As measured, ZrSi2 (Cmcm) has a work function of 3.9 eV (approximate mid-value of reported values). r2SCAN meta-GGA predicts that a (203)-oriented surface of ZrSi2 (zirconium disilicide) (space group P4_2/nmc) has an electron work function of 4.15 eV. r2SCAN meta-GGA predicts that MnFeSi2 (201) (space group P2_1) has an electron work function of 4.92 eV.